Computed values

| crystal | case | method | remark | result |
|---|---|---|---|---|
| Ga-doped wurtzite Zn$_{0.67}$Mg$_{0.33}$O with Ga on 4.17% of cation sites and charge-compensating vacancies on 2.08% of cation sites | σ = 0, Zn$_{29}$Mg$_{16}$Ga$_2$O$_{48}$ SQS (one configuration), lowest path found for P reversal of 48 f.u., no constraint on the path | HSE06 on r2SCAN+rVV10 geometries | - | calculated energy band gap (at the transition state) 3.3 eV |
| magnesium-doped ZrO$_2$ in the polar Pca2_1 phase, Mg on 6.25% of cation sites with compensating V_O on 3.12% of O sites | epitaxially strained to the (001) plane of the polar phase at +2% biaxial strain, in its own lowest-energy orientation, single Zr$_{30}$Mg$_2$O$_{62}$ SQS | DFT (PBEsol) | not checked against measurements | calculated energy band gap (counting any defect levels) 3.7 eV |
| a bilayer of HfSSe (S-Hf-Se from the bottom) in AbC AbC stacking | sites lettered from the bottom, anions in capitals | HSE06 on r2SCAN+rVV10 geometries | not checked against measurements | calculated energy band gap 1.5 eV |
| layered hexagonal Al$_{0.75}$Sc$_{0.25}$N with Si donors on 6.25% of the cation sublattice and compensating metal-site vacancies on 2.08% of it, flat layers imposed | +3% biaxial strain relative to the wurtzite phase's (0001) plane, one Al$_{32}$Sc$_{12}$Si$_3$N$_{48}$ SQS cell | r2SCAN+rVV10 | the same calculation in HSE06 missed its lab check | calculated energy band gap (counting any defect levels) 2.2 eV |
| Ti:ZrO$_2$ in the antipolar Pbca phase, 12.5 cation% Ti | epitaxially strained to the (111) plane of the polar phase at -2% biaxial strain, in its own lowest-energy orientation, single Zr$_{28}$Ti$_4$O$_{64}$ SQS | DFT-LDA | not checked against measurements | calculated energy band gap (counting any defect levels) 3.0 eV |
| parallel bilayer of CdI2-type ZnBr2 on GaSe in AbbA CaB stacking | atomic planes listed from the bottom, A/B/C for anions, layers strained to share one in-plane unit cell | r2SCAN+rVV10 | not checked against measurements | calculated energy band gap 2.5 eV |
| antipolar orthorhombic (Pbca) ZrO2 with Ce on 12.5% of the cation sites | clamped to the polar phase's (001) plane at +2% biaxial strain, in its own lowest orientation, one quasi-random Zr28Ce4O64 cell | DFT (PBEsol) | not checked against measurements | calculated energy band gap (counting any defect levels) 2.0 eV |
| barium-doped Hf$_{0.5}$Zr$_{0.5}$O$_2$ in the polar Pca2_1 phase, Ba on 3.12% of cation sites with compensating V_O on 1.56% of O sites | ε = -3% (biaxial), (001) film, Zr$_{16}$Hf$_{15}$BaO$_{63}$ SQS supercell, uniform P reversal, spacer and polar layers trading places | HSE06 on r2SCAN+rVV10 geometries | - | calculated energy band gap (at the transition state) 5.3 eV |